Simulation summary

monoclinic ZrO2 in P21/c, Nb on Zr's site next to interstitial O, charge -2, spin 1/2, about C1 symmetry, nucleus: Zr with 7 O at 2.05 to 2.38 Å, 3.42 Å from the atom with the most spin
functional: DD-PBE0 on HSE06 geometries
remark: hardly checked against measurements for such a metal; the isotropic part is numerically unsure by about 3 MHz; the isotropic part lacks core polarization
⁹¹Zr isotropic hyperfine coupling constant: -5.50 MHz